Computed values

formula & space group & system & functional & remark & result \\
\hline
MgO & Fm-3m, No. 225 & O-site N, total magnetic moment 1 μB for q = +4 and 0 μB for q = +3 & HISS & it has rearranged away from the named sites; an unsure charge correction & mass-weighted lattice relaxation ΔQ between the +4 and +3 charge states 1.54 amu^½ Å; maximum atomic displacement between charge states +4 and +3 0.17 Å \\
rutile SnO2 & - & Sn-site Al complexed with Sn-site Al, charge -1, spin 1/2, about Cs symmetry, nucleus: O with 2 Al at 2.11 to 2.16 Å and 1 Sn at 2.21 Å, with the most spin & HSE & - & isotropic ¹⁷O hyperfine constant A_iso -53.4 MHz; axial component of the ¹⁷O hyperfine tensor, (A∥ − A_iso)/2 -132 MHz; ¹⁷O quadrupole coupling constant -13.7 MHz; electric field gradient asymmetry parameter 0.12; Voronoi spin population of the atom 0.909 electrons; integrated s spin density inside the atomic PAW sphere 0.013 electrons \\
one Mn atom on free-standing monolayer 1H-MoSe2 with two neighbouring empty Se columns & - & at the transition state for passing through & r2SCAN+rVV10 & the path didn't fully converge & absolute out-of-plane displacement from the sheet mid-plane 1.42 Å; atoms-in-molecules (AIM) charge on Mn 0.74 e; Mn magnetic moment (Hirshfeld) 3.91 Bohr magnetons; total spin moment M_tot 5 Bohr magnetons; d_min(Mn–Se) 2.49 Å; d_min(Mn–Mo) 2.51 Å \\
amorphous oxide with a metal composition of In:Ga:Zn = 3:1:1 & - & In atom (bonded to 6 O; 3.80 Å from the defect) at interstitial H (charge -1; as H on metal; nearest metals Zn at 1.6 Å, In at 2.3 Å, In at 2.6 Å, Zn at 3.7 Å and Ga at 3.7 Å) & LAK on r2SCAN geometries & such values missed their lab check, which had only other elements; a learned potential made the glass; usually not the lowest form at this charge; includes a lasting rearrangement of the glass & ¹¹⁵In quadrupole coupling C_Q (eQV_zz/h) -173 MHz \\
insertion WOCl4(g) + SiHCl(g) → WO(SiHCl2)Cl3(g) & - & - & ωB97X-D3(BJ) & - & R_W–Cl (reacting bond in reactant 1) 2.28 Å; Mayer bond order of the reacting W-Cl bond in the first reactant 1.10; q_Hirshfeld(W) in the first reactant 0.69 e \\
surface reaction AlH(CH3)2* → Al(CH3)2* + H* on aluminum-terminated RuAl(100) precovered with 6.5 CH3/nm² & - & simulation cell of 1.07 nm² in the surface plane & optB88-vdW//rev-vdW-DF2 & the same calculation in rev-vdW-DF2 missed its lab check on clean surfaces' barriers; the layer rearranges into a higher form than its reference, and a lower one may exist; an adsorbed state may be short-lived; the barrier may be too high, as the path starts above the reactants' lowest state & Ea of the reverse step, with the products adsorbed apart as the reference 0.96 eV \\
Si DB (back-bond neighbors: 1 Ge, 1 O, 1 Si) near the SiO2/strained Si0.5Ge0.5(001) interface (in-plane lattice constant of Si) & - & 0.7 Å into the Si0.5Ge0.5 from interface 2, total charge 0, reaction: Si• + HF → Si-F + H & LC-ωPBE & one path at one site in one model; an end point may not be fully relaxed; not checked against measurements & reaction energy from isolated reactants to isolated products 0.21 eV \\
Sb diffusion in bulk fcc Rh & - & - & r²SCAN & this method missed its lab check & Em(Sb_Rh–V_Rh) 1.96 eV \\
Ti substituting for Zr in a stack of amorphous ZrO2 sandwiched between TiN(001) electrodes, with 5.2 nm⁻² of excess O & - & distance to the outermost electrode plane 2.3 Å, interface 1, neighbours: 1 N, 6 O, sheet density 8.6×10¹³ cm⁻² & r²SCAN & one site in one model; includes a wider rearrangement of the stack; not checked against measurements & formation energy at the electrode Fermi level, referenced to hcp Ti and hcp Zr 1.25 eV \\
cubic Y2O3 & - & H in an interstitial position complexed with O-site N, charge +1, spin 1/2, about C1 symmetry, nucleus: Y with 5 O at 2.19 to 2.29 Å, 1 H at 2.43 Å and 1 N at 2.44 Å, 2.44 Å from the atom with the most spin & HSE & this charge is never the stable one; the isotropic part lacks core polarization & A_iso(⁸⁹Y) -19.1 MHz; A_dip(⁸⁹Y) (A∥ = A_iso + 2A_dip) -7.88 MHz \\
wurtzite GaN & - & Ga-site Pt, charge +2, spin 1/2, about Cs symmetry, nucleus: Ga with 4 N at 1.92 to 2.01 Å, 3.28 Å from the atom with the most spin, mean of 2 alike & HSE & the isotropic part lacks core polarization & isotropic hf interaction constant a of ⁶⁹Ga 14.4 MHz; ⁶⁹Ga anisotropic hyperfine parameter b (A∥ = a + 2b) 2.69 MHz \\
V_P-F complex near the interface of Al2O3 on In-terminated InP(001) & - & 2.0 Å from interface 1 into the InP, whose upper (001) face is cation-terminated and abuts Al2O3 & HISS & one site in one model; one charge is only metastable; includes a wider rearrangement of the stack; its depth differs with its charge; the same calculation in HSE06 missed its lab check & 0/-1 trap level above the InP valence band edge 2.22 eV; 0/-2 trap level above the InP valence band edge 2.11 eV \\